{"formula": "the gas-phase abstraction WO2Cl2 + GeH3 → WO2Cl + GeH3Cl", "xc": "CCSD(T)//ωB97X-D3(BJ)", "remark": "the same calculation in ωB97M-V missed its lab check on activation energies; the saddle lies below the separated products; strong spin-orbit coupling is left out; its basis overbinds saddles with such heavy atoms, so the barrier is probably too low", "298 K activation enthalpy for the doublet channel measured from the separated-reactant asymptote [kJ/mol]": 17.5}